a-InGaZnO4 (cooling rate 3 K/ps), H that isn't a hydroxyl's at an O vacancy holding one H (charge 0; with one electron trapped on metals); r2SCAN (remark: not checked against measurements; a learned potential made the glass; such forms are almost never the stable ones; most sites may ionize in a larger cell; some sites aren't minima in HSE06; some sites have a separate and much higher structure than the next lower charge's); ¹H isotropic hyperfine coupling a_iso averaged over 13 sites 80 MHz; minimum isotropic ¹H hyperfine coupling constant over 13 sites 7.0 MHz; isotropic ¹H HFCC (max. of 13 sites) 195 MHz; ¹H isotropic hyperfine coupling (A_iso) scatter (1σ, N = 13 sites) 62 MHz; A_iso, ¹H (mean, 3 sites bonded to 1 In and 1 Ga) 58 MHz; A_iso, ¹H (mean, 3 sites bonded to 1 In and 1 Zn) 103 MHz
a-GaZnO (Ga:Zn = 1:2), H atom (neighbours Ga at 1.60 Å (which has 3 O), Zn at 1.82 Å (3 O); nearest O at 2.64 and 2.66 Å) at an O vacancy holding one H (charge 0; as H on metal; the missing O was bonded to 2 Ga and 1 Zn; nearest metals Zn at 1.6 Å, Ga at 2.0 Å, Ga at 2.6 Å, Ga at 3.2 Å and Zn at 3.2 Å); r2SCAN (remark: not checked against measurements; a learned potential made the glass; it may ionize in a larger cell; this form is never the stable one in HSE06); isotropic hyperfine coupling a_iso(¹H) 6.6 MHz; principal hyperfine parameter Aii of ¹H (smallest in magnitude) 5.5 MHz; principal hyperfine parameter Aii of ¹H (second largest in magnitude) 5.8 MHz; principal ¹H hyperfine coupling constant of greatest magnitude 8.4 MHz
amorphous oxide with a metal composition of In:Ga:Zn = 2:3:1, H atom (neighbours Ga at 1.54 Å (which has 3 O); nearest O at 2.24 and 2.62 Å) at an O vacancy with one H 3.0 Å away (charge 0; as H on metal; the missing O was bonded to 2 Ga and 1 Zn; the metals nearest to the vacant site are Zn at 2.1 Å, In at 2.1 Å, In at 2.5 Å, Ga at 3.2 Å and Ga at 3.6 Å); HSE06 on r2SCAN geometries (remark: not checked against measurements; a learned potential made the glass; this form is never the stable one in HSE06); isotropic hyperfine coupling a_iso(¹H) 5.1 MHz; principal hyperfine parameter Aii of ¹H (smallest in magnitude) 3.6 MHz; principal hyperfine parameter Aii of ¹H (second largest in magnitude) 3.9 MHz; principal ¹H hyperfine coupling constant of greatest magnitude 7.9 MHz
amorphous oxide with a metal composition of In:Ga:Zn = 2:1:1, H atom (neighbours Ga at 1.70 Å (which has 4 O), In at 2.04 Å (2 O); nearest O at 2.54 and 2.68 Å) at an O vacancy holding one H (charge 0; as H on metal; the missing O was bonded to 1 In, 1 Ga and 1 Zn; nearest metals Ga at 1.7 Å, Zn at 1.9 Å, In at 2.5 Å, In at 3.7 Å and In at 3.9 Å); LAK on r2SCAN geometries (remark: not checked against measurements; a learned potential made the glass; it may ionize in a larger cell; this form is never the stable one in HSE06); isotropic hyperfine coupling a_iso(¹H) 73.2 MHz; principal hyperfine parameter Aii of ¹H (smallest in magnitude) 67.7 MHz; principal hyperfine parameter Aii of ¹H (second largest in magnitude) 69.5 MHz; principal ¹H hyperfine coupling constant of greatest magnitude 82.5 MHz